First-principles data

dissociation of adsorbed N2H4 into 2 adsorbed NH2 on Mo(110) at a Cp precoverage of 2.3 nm⁻², 1.75 nm² surface supercell by rev-vdW-DF2 (remark: this method missed its lab check on clean surfaces' barriers; any barrier to entering the layer is left out) → E_TS relative to the gas-phase reactant -1.06 eV
reaction Al(C2H5)2(Cp)* → Al(C2H5)(Cp)* + C2H5* on Al-terminated Al3Ti(110) by RPBE//rev-vdW-DF2 (remark: the barrier may be far too high, as the path may not begin at the reactant's lowest pose; the saddle is mainly another motion than the bond's breaking) → E_TS relative to the gas-phase reactant 0.69 eV
the reaction RhCl(PF3)2* → Rh(PF3)2* + Cl* on Rh(111) precovered with 5.1 H per nm², 1.57 nm² cell by r²SCAN+rVV10//rev-vdW-DF2 (remark: the same calculation in rev-vdW-DF2 missed its lab check on clean surfaces' barriers; the slab's lower magnetic state isn't used) → E_TS relative to the gas-phase reactant -3.55 eV, TS energy shift, covered minus clean surface, gas-referenced 0.11 eV
loss of one Br atom from adsorbed SiBrI3 to the surface, forming SiI3* and Br*, on Si-terminated WSi2(112) in the tetragonal phase by optB88-vdW//rev-vdW-DF2 (remark: the same calculation in rev-vdW-DF2 missed its lab check; the barrier may be far too high, as the path may not begin at the reactant's lowest pose; the saddle is mainly another motion than the bond's breaking; further bonds break past the saddle) → E_TS relative to the gas-phase reactant -1.33 eV
reaction Ir(MeCp)(cod)* → Ir(cyclo[CCH2CH2CHCHCH2CH2CH])(MeCp)* + H* on Ir(111) precovered with 0.6 (MeCp) per nm², 1.61 nm² cell, cod: 1,5-cyclooctadiene by optB88-vdW//rev-vdW-DF2 (remark: the same calculation in rev-vdW-DF2 missed its lab check on clean surfaces' barriers; any barrier to entering the layer is left out) → E_TS relative to the gas-phase reactant -0.49 eV
reaction Al(CH3CH(CH2)CH3)3* → Al(CH3CH(CH2)CH3)2* + CH3CH(CH2)CH3* on Al/Ni-terminated NiAl(110) precovered with 1.8 (Cp) per nm², 1.64 nm² surface supercell by optB88-vdW//rev-vdW-DF2 (remark: the same calculation in rev-vdW-DF2 missed its lab check on clean surfaces' barriers; the saddle has no imaginary mode on a rigid slab; getting through the layer probably has a higher barrier) → E_TS relative to the gas-phase reactant -1.22 eV
the reaction TiI4* → TiI3* + I* on Si-terminated C49-TiSi2(021) (axes a < c < b) by rev-vdW-DF2 (remark: this method missed its lab check; the saddle has no imaginary mode on a rigid slab; the surface itself rearranges; it probably has a faster way to split) → E_TS relative to the gas-phase reactant -1.98 eV
bond-breaking step that turns adsorbed HCN into adsorbed CN plus hydrogen adatom on Hf/N-terminated HfN(100) by rev-vdW-DF2 (remark: this method missed its lab check) → E_TS relative to the gas-phase reactant -0.97 eV
the reaction Ru(tmm)(CO)3* → Ru(CH2C(CH)CH2)(CO)3* + H* on Ru(0001) precovered with 10.1 H per nm², 1.59 nm² cell, tmm: trimethylenemethane by RPBE//rev-vdW-DF2 (remark: the search may have missed a lower arrangement of the layer) → E_TS relative to the gas-phase reactant -0.11 eV, TS energy shift, covered minus clean surface, gas-referenced 0.37 eV
reaction Cu(hfac)2* → Cu(CF3C(O)CC(CF3)O)(hfac)* + H* on Al-terminated θ-CuAl2(001) precovered with 15.9 Al per nm², 1.83 nm² cell, hfac: hexafluoroacetylacetonate by RPBE//rev-vdW-DF2 (remark: only an estimate, as no saddle converged) → E_TS relative to the gas-phase reactant 0.06 eV
the reaction SiH3N(CH3)2* → SiH2N(CH3)2* + H* on Co/Si-terminated CoSi(100) precovered with 1.3 iPr-amd per nm², 1.56 nm² cell, iPr-amd: N,N'-diisopropylacetamidinate by rev-vdW-DF2 (remark: this method missed its lab check on clean surfaces' barriers) → E_TS relative to the gas-phase reactant -1.15 eV
reaction SiH3N(CH3)2* → N(CH3)2* + SiH3* on Si-terminated tetragonal MoSi2(112) precovered with 12.1 O per nm², 1.24 nm² surface supercell by optB88-vdW//rev-vdW-DF2 (remark: the same calculation in rev-vdW-DF2 missed its lab check on clean surfaces' barriers; the layer has a lower arrangement that the search missed; the surface itself rearranges; may include a further rebuilding of the surface; any barrier to entering the layer is left out) → E_TS relative to the gas-phase reactant -0.31 eV
reaction RuO4* → RuO3* + O* on Al-terminated RuAl(100) precovered with 2.8 CH3 per nm², 1.07 nm² surface supercell by optB88-vdW//rev-vdW-DF2 (remark: the same calculation in rev-vdW-DF2 missed its lab check on clean surfaces' barriers; the barrier may be too high, as the path starts above the reactants' lowest state) → E_TS relative to the gas-phase reactant -7.14 eV, TS energy shift, covered minus clean surface, gas-referenced 0.44 eV
AlBr* dissociation to Al* and Br* on Al-terminated Al3Ta(110) by optB88-vdW//rev-vdW-DF2 (remark: the same calculation in rev-vdW-DF2 missed its lab check; the saddle is mainly another motion than the bond's breaking) → E_TS relative to the gas-phase reactant -1.35 eV
reaction NiCp2* → Ni(Cp)* + (Cp)* on Ni/Si-terminated NiSi(111) precovered with 1.9 (Cp) per nm², 1.54 nm² surface supercell by RPBE//rev-vdW-DF2 (remark: any barrier to entering the layer is left out; DFT didn't follow the whole path) → E_TS relative to the gas-phase reactant 1.75 eV
dissociation of adsorbed SiI3N(CH3)2 into adsorbed N(CH3)2 and SiI3 on the Si-terminated TaSi2(10-12) surface by RPBE//rev-vdW-DF2 (remark: only an estimate, as no saddle converged; further bonds break past the saddle) → E_TS relative to the gas-phase reactant 0.77 eV
Si3H8* → SiH3SiH2* + SiH3* on the Si-terminated ZrSi2(021) surface (c < a < b) by rev-vdW-DF2 (remark: this method missed its lab check; the saddle is mainly another motion than the bond's breaking) → E_TS relative to the gas-phase reactant -0.71 eV
reaction Ni(iPr-amd)2* → Ni(CH3CH(CH3)NC(CH3)NC(CH3)CH3)(iPr-amd)* + H* on Ni-terminated δ-Ni2Si(100) (axes b < a < c), iPr-amd: N,N'-diisopropylacetamidinate by RPBE//rev-vdW-DF2 (remark: the barrier may be too low, as DFT didn't follow the whole path) → E_TS relative to the gas-phase reactant 1.25 eV
loss of one I atom from adsorbed CH3I to the surface, forming CH3* and I*, on Si-terminated NiSi2(111) by RPBE//rev-vdW-DF2 → E_TS relative to the gas-phase reactant 0.87 eV
SiI4* → SiI3* + I* on Si-terminated TiSi(210) (b < c < a) by RPBE//rev-vdW-DF2 (remark: it probably has a faster way to split) → E_TS relative to the gas-phase reactant -0.73 eV
reaction AlH2(acac)* → AlH(acac)* + H* on Ni(111), acac: acetylacetonate by r²SCAN+rVV10//rev-vdW-DF2 (remark: the same calculation in rev-vdW-DF2 missed its lab check) → E_TS relative to the gas-phase reactant -2.48 eV
acac loss from adsorbed SiH3OC(CH3)(CHC(CH3)(O)), giving acac* + SiH3*, on Co/Si-terminated CoSi2(110), acac: acetylacetonate by rev-vdW-DF2 (remark: this method missed its lab check; it probably has a faster way to split) → E_TS relative to the gas-phase reactant -0.94 eV
dissociation of adsorbed SiH2I2 into adsorbed SiHI2 and an adsorbed H atom on Si-terminated IrSi(011) (axes b < a < c) by RPBE//rev-vdW-DF2 (remark: it probably has a faster way to split) → E_TS relative to the gas-phase reactant 0.25 eV
loss of one CH3CH(CH2)CH3 ligand from Al(CH3CH(CH2)CH3)2(Me-amd)* to give Al(CH3CH(CH2)CH3)(Me-amd)* + CH3CH(CH2)CH3* on CoAl(110) (Al/Co-terminated), Me-amd: N,N'-dimethylacetamidinate by RPBE//rev-vdW-DF2 (remark: the saddle has no imaginary mode on a rigid slab) → E_TS relative to the gas-phase reactant 1.18 eV
dissociation of adsorbed CH3CH(CH3)OH into adsorbed CH3CH(CH2)OH and H on Cu(111) by RPBE//rev-vdW-DF2 → E_TS relative to the gas-phase reactant 1.94 eV
elementary step SiF3I* → SiF2I* + F* on the Si-terminated (011) surface of MnP-type RhSi (axes b < a < c) by RPBE//rev-vdW-DF2 (remark: further bonds break past the saddle) → E_TS relative to the gas-phase reactant 1.13 eV
reaction AlH2(Me-amd)* → AlH(Me-amd)* + H* on Al/Ir-terminated IrAl(110), Me-amd: N,N'-dimethylacetamidinate by optB88-vdW//rev-vdW-DF2 (remark: the same calculation in rev-vdW-DF2 missed its lab check) → E_TS relative to the gas-phase reactant -3.57 eV
loss of one Cl atom from adsorbed SiCl3I to the surface, forming SiCl2I* and Cl*, on Si-terminated Mo3Si(110) by RPBE//rev-vdW-DF2 (remark: DFT didn't follow the whole path) → E_TS relative to the gas-phase reactant 0.54 eV